According to r2SCAN, Ca₂MgPt₄Zn₃ (P4̄m2) has a σ_abs/V for a small spherical nanoparticle in water at λ = 400–700 nm of 22 μm²/μm³ and a σ_abs/V for a small spherical nanoparticle in water at λ = 700–1350 nm of 4.5 μm²/μm³.
According to r2SCAN, Mg₅Zr (P1̄) has a σ_abs/V for a small spherical nanoparticle in water at λ = 400–700 nm of 12 μm²/μm³ and a σ_abs/V for a small spherical nanoparticle in water at λ = 700–1350 nm of 4.2 μm²/μm³.
According to r2SCAN, Mg₃Pd₄ (R3̄) has a σ_abs/V for a small spherical nanoparticle in water at λ = 400–700 nm of 25 μm²/μm³ and a σ_abs/V for a small spherical nanoparticle in water at λ = 700–1350 nm of 4.8 μm²/μm³.
At the r2SCAN level, ZrGa6Al (Cmmm) shows a σ_abs/V for a small spherical nanoparticle in water at λ = 400–700 nm of 7.4 μm²/μm³ and a σ_abs/V for a small spherical nanoparticle in water at λ = 700–1350 nm of 2.5 μm²/μm³.
According to r2SCAN, Ca₂NiIr₃Si₄ (P4̄m2) has a σ_abs/V for a small spherical nanoparticle in water at λ = 400–700 nm of 23 μm²/μm³ and a σ_abs/V for a small spherical nanoparticle in water at λ = 700–1350 nm of 4.3 μm²/μm³.
According to r2SCAN, Ru2CuAl3 (Cmmm) has a σ_abs/V for a small spherical nanoparticle in water at λ = 400–700 nm of 18 μm²/μm³ and a σ_abs/V for a small spherical nanoparticle in water at λ = 700–1350 nm of 5.5 μm²/μm³.
According to r2SCAN, V3Mn (Cmcm) has a σ_abs/V for a small spherical nanoparticle in water at λ = 400–700 nm of 10 μm²/μm³ and a σ_abs/V for a small spherical nanoparticle in water at λ = 700–1350 nm of 4.8 μm²/μm³.
At the r2SCAN level, MgCo₄Zn₈ (I4/mmm) shows a σ_abs/V for a small spherical nanoparticle in water at λ = 400–700 nm of 15 μm²/μm³ and a σ_abs/V for a small spherical nanoparticle in water at λ = 700–1350 nm of 5.6 μm²/μm³.
At the r2SCAN level, Ni₂Ir (I4/mmm) shows a σ_abs/V for a small spherical nanoparticle in water at λ = 400–700 nm of 11 μm²/μm³ and a σ_abs/V for a small spherical nanoparticle in water at λ = 700–1350 nm of 2.6 μm²/μm³.
At the r2SCAN level, VMo₅B₄ (P4/m) shows a σ_abs/V for a small spherical nanoparticle in water at λ = 400–700 nm of 12 μm²/μm³ and a σ_abs/V for a small spherical nanoparticle in water at λ = 700–1350 nm of 3.9 μm²/μm³.
At the r2SCAN level, Cu₆AuSn (P6̄m2) shows a σ_abs/V for a small spherical nanoparticle in water at λ = 400–700 nm of 21 μm²/μm³ and a σ_abs/V for a small spherical nanoparticle in water at λ = 700–1350 nm of 2.1 μm²/μm³.
At the r2SCAN level, Eu₃Ni₄Ga₄ (I4̄3m) shows a σ_abs/V for a small spherical nanoparticle in water at λ = 400–700 nm of 20 μm²/μm³ and a σ_abs/V for a small spherical nanoparticle in water at λ = 700–1350 nm of 8.1 μm²/μm³.
According to r2SCAN, MgIn₃Ga₃ (R3̄) has a σ_abs/V for a small spherical nanoparticle in water at λ = 400–700 nm of 3.3 μm²/μm³ and a σ_abs/V for a small spherical nanoparticle in water at λ = 700–1350 nm of 0.87 μm²/μm³.
At the r2SCAN level, BaSrZn₁₀ (Pmmm) shows a σ_abs/V for a small spherical nanoparticle in water at λ = 400–700 nm of 11 μm²/μm³ and a σ_abs/V for a small spherical nanoparticle in water at λ = 700–1350 nm of 4.8 μm²/μm³.
According to r2SCAN, Cu₅ZnP (P4/mmm) has a σ_abs/V for a small spherical nanoparticle in water at λ = 400–700 nm of 24 μm²/μm³ and a σ_abs/V for a small spherical nanoparticle in water at λ = 700–1350 nm of 4.2 μm²/μm³.
At the r2SCAN level, SrNiSi (Pnma) shows a σ_abs/V for a small spherical nanoparticle in water at λ = 400–700 nm of 26 μm²/μm³ and a σ_abs/V for a small spherical nanoparticle in water at λ = 700–1350 nm of 7.9 μm²/μm³.
According to r2SCAN, Sr2Ir3AgGe4 (P-4m2) has a σ_abs/V for a small spherical nanoparticle in water at λ = 400–700 nm of 29 μm²/μm³ and a σ_abs/V for a small spherical nanoparticle in water at λ = 700–1350 nm of 4.6 μm²/μm³.
According to r2SCAN, Pd₆GaAl (P4/mmm) has a σ_abs/V for a small spherical nanoparticle in water at λ = 400–700 nm of 13 μm²/μm³ and a σ_abs/V for a small spherical nanoparticle in water at λ = 700–1350 nm of 5.0 μm²/μm³.
According to r2SCAN+rVV10, CaYTe₂ (R3̄m) has a σ_abs/V for a small spherical nanoparticle in water at λ = 400–700 nm of 7.2 μm²/μm³ and a σ_abs/V for a small spherical nanoparticle in water at λ = 700–1350 nm of 25 μm²/μm³.
At the r2SCAN level, ScTaAg (P4/nmm) shows a σ_abs/V for a small spherical nanoparticle in water at λ = 400–700 nm of 14 μm²/μm³ and a σ_abs/V for a small spherical nanoparticle in water at λ = 700–1350 nm of 5.2 μm²/μm³.
According to r2SCAN, Nb₆PtCu (Pm3̄) has a σ_abs/V for a small spherical nanoparticle in water at λ = 400–700 nm of 10 μm²/μm³ and a σ_abs/V for a small spherical nanoparticle in water at λ = 700–1350 nm of 2.8 μm²/μm³.
At the r2SCAN level, MgTi₂V (P4/mmm) shows a σ_abs/V for a small spherical nanoparticle in water at λ = 400–700 nm of 13 μm²/μm³ and a σ_abs/V for a small spherical nanoparticle in water at λ = 700–1350 nm of 5.0 μm²/μm³.
At the r2SCAN level, BaAu3Zn2 (Cmcm) shows a σ_abs/V for a small spherical nanoparticle in water at λ = 400–700 nm of 23 μm²/μm³ and a σ_abs/V for a small spherical nanoparticle in water at λ = 700–1350 nm of 4.6 μm²/μm³.
At the r2SCAN level, Pd₁₂AgBi₃ (P4/mmm) shows a σ_abs/V for a small spherical nanoparticle in water at λ = 400–700 nm of 13 μm²/μm³ and a σ_abs/V for a small spherical nanoparticle in water at λ = 700–1350 nm of 3.1 μm²/μm³.